Calculated properties

Zr2WGe2Si4 (C222) | PET-MAD-S 1.6 (machine-learned potential) | cell volume per atom: 15.8 Å³ per atom